Calculated properties

We ran GGA-PBEsol on Nb2MoCo [Fm-3m, cubic] and found that its θ_D from the mean sound velocity is 403.3 K.
We ran GGA-PBEsol on Au2Sn2Sb [Cmc21, orthorhombic] and found that its θ_D from the mean sound velocity is 126.1 K.
When AgHg2AlS4 [Ama2] is calculated with PET-OMat-S (machine-learned potential), the θ_D from the mean sound velocity is 159.5 K.
When Rb2SrSn2S4 [C2/m] is calculated with PET-OMAD-S (machine-learned potential), the θ_D from the mean sound velocity is 177.3 K.
When Sr2Ag [C2/m] is calculated with r²SCAN, the θ_D from the mean sound velocity is 153.8 K.
When Ru3Pd4 [C2/m, monoclinic] is calculated with PET-MAD-S 1.6 (machine-learned potential), the θ_D from the mean sound velocity is 367.4 K.
We ran GGA-PBEsol on Pt2GeBi [Pbcm, orthorhombic] and found that its θ_D from the mean sound velocity is 183.0 K.
We ran PET-OMAD-S+D3(BJ) (machine-learned potential) on In2Ga3As2Sb3 [Imm2, orthorhombic] and found that its θ_D from the mean sound velocity is 228.2 K.
We ran r²SCAN on LaCuHf2N4 [Cmcm, orthorhombic] and found that its θ_D from the mean sound velocity is 489.0 K.
When CrRh [P4/mmm, tetragonal] is calculated with GGA-PBEsol, the θ_D from the mean sound velocity is 576.3 K.
When MnP-type MoAs is calculated with HSE, the θ_D from the mean sound velocity is 442.0 K.
We ran r²SCAN on Ti4VAl [Amm2, orthorhombic] and found that its θ_D from the mean sound velocity is 403.2 K.
We ran GGA-PBEsol on NbMo2Pt [Ama2, orthorhombic] and found that its θ_D from the mean sound velocity is 369.2 K.
When Sr4Pt2Pd [R-3m] is calculated with GGA-PBEsol, the θ_D from the mean sound velocity is 185.0 K.
We ran N12 on Zr2Au2AlGa [P-4m2] and found that its θ_D from the mean sound velocity is 284.5 K.
We ran GGA-PBEsol on wolframite-type MgMoO4 and found that its θ_D from the mean sound velocity is 433.6 K.
We ran PET-OMat-S (machine-learned potential) on Mg2Ge2PSb3 [C2] and found that its θ_D from the mean sound velocity is 238.3 K.
We ran r²SCAN on CdSnAsSb [Cm, monoclinic] and found that its θ_D from the mean sound velocity is 196.3 K.
We ran GGA-PBEsol on zinc-blende GeC [F-43m] and found that its θ_D from the mean sound velocity is 725.8 K.
We ran MACE-MPA-0 (machine-learned potential) on Ru4Co4Au [I4/mmm, tetragonal] and found that its θ_D from the mean sound velocity is 436.6 K.
We ran GGA-PBEsol on Sc2Au2Zn3 [C2/m] and found that its θ_D from the mean sound velocity is 279.3 K.
When Ti6WIr5 [Cmmm, orthorhombic] is calculated with GGA-PBEsol, the θ_D from the mean sound velocity is 332.6 K.
When Co4P4TeSe3 [Pc, monoclinic] is calculated with HSE, the θ_D from the mean sound velocity is 543.0 K.
We ran GGA-PBEsol on Y3GeTe2 [Immm, orthorhombic] and found that its θ_D from the mean sound velocity is 283.3 K.